First-principles data

Crystal & Space group & System & Theory & Result \\
\hline
ZrTiSe₄ & R3̄m & - & r2SCAN+rVV10 & N(E) within ~0.2 eV of EF 0.455 states/eV per atom \\
HfMoSe₂Te₂ & - & 2D sheet & DFT (PBE) & N(E) within ~0.2 eV of EF 0.580 states/eV per atom; spin polarization near the Fermi level -15.21 %; largest atomic spin magnetic moment 0.267 μ_B \\